First-principles data

With DFT (PBEsol), we obtain for the (10-10) surface plane of AuPd2Y3Mg3 (P-62m) (6.4 Å slab) a density of states N(E) averaged over approximately EF ± 0.2 eV of 0.848 states/eV per atom.
With r2SCAN+rVV10, we obtain for the (110) surface of LiNi2Si (Fm-3m) (9.7 Å film) a density of states N(E) averaged over approximately EF ± 0.2 eV of 0.528 states/eV per atom.
Calculations on the (10-10) surface of YbZnSn (P63mc) (4.0 Å film) with r2SCAN+SOC (remark: doubtful) yield a density of states N(E) averaged over approximately EF ± 0.2 eV of 4.193 states/eV per atom.
Calculations on IrCs2Cl4Br2 (I4/mmm) with DFT-LDA yield a density of states N(E) averaged over approximately EF ± 0.2 eV of 0.916 states/eV per atom, a spin polarization near the Fermi level of -53.50 % and a largest atomic spin magnetic moment of 0.535 Bohr magnetons.